{"compound": "β-Si3N4(0001) surface terminated with 6.0 NH2 and 6.0 NH per nm²", "system": "band of the Hf-N stretch of NH2 bonded to Hf (one mode per cell) at the reacting site before the step N-HfCl2(NH2)* + NH3 → N-HfCl(NH2)2* + HCl (earlier: HfCl4 binds at N-H and loses Cl as HCl, then NH3 replaces the grafted group's Cl with NH2, releasing HCl), 1.5 nm² cell", "method": "r2SCAN+rVV10", "remark": "such values missed their lab check in r2SCAN+rVV10; less sure, as it couples to atoms that were held", "harmonic frequency [cm⁻¹]": 506}
{"compound": "EtOH adsorbed on bare anatase TiO2(001)", "system": "coverage 0.78 per nm², intact", "method": "r2SCAN+rVV10", "remark": "the real surface's reconstruction is left out; the surface is metastable, as it has a lower form; at best metastable, as a reacted form is lower in r2SCAN+rVV10; a bond of the surface opens", "shortest O_ads–Ti_surf bond distance [Å]": 2.10, "largest Δd(C-O) on adsorption [Å]": 0.039, "largest Δd(C-H) on adsorption [Å]": -0.013}
{"compound": "a bilayer of PtSSe (S-Pt-Se from the bottom) on SnS2 in AbC AcB stacking", "system": "sites lettered from the bottom, anions in capitals, strained to a common lattice", "method": "HSE06 on r2SCAN+rVV10 geometries", "remark": "not checked against measurements", "energy of the top of the valence band measured from the vacuum level on the upper side, at 0.31 of the distance from Γ to K [eV]": -6.000, "projected weight of the highest-energy valence band state on layer 1 from the bottom [%]": 14, "projected weight of the highest-energy valence band state on layer 2 from the bottom [%]": 86, "energy of the conduction band bottom at M with the top-side vacuum level set to zero [eV]": -4.159, "CBM weight on layer 1 from the bottom [%]": 96, "CBM weight on layer 2 from the bottom [%]": 4}
{"compound": "CuAu-I ordered InGaAs2", "system": "Hf on the Ga site (Hf_Ga), an ordered alloy, in its lowest form at each charge", "method": "HSE06 hybrid DFT", "remark": "not checked against measurements", "ΔE^f (q = +1, EF = Ev, hydrostatic, ΔV/V0 = -1.5%) [meV]": 80, "ΔE^f (q = +1, EF = Ev, hydrostatic, ΔV/V0 = +1.5%) [meV]": -76, "formation energy at -2% (001) biaxial strain relative to the unstrained crystal, charge state +1, Fermi level at the valence band maximum [meV]": 216, "formation energy at +2% (001) biaxial strain relative to the unstrained crystal, charge state +1, Fermi level at the valence band maximum [meV]": -173, "change in defect formation energy at -1% strain under uniaxial stress along [100] of the tetragonal cell for charge state +1, Fermi level at the VBM [meV]": 90, "change in defect formation energy at +1% strain under uniaxial stress along [100] of the tetragonal cell for charge state +1, Fermi level at the VBM [meV]": -18}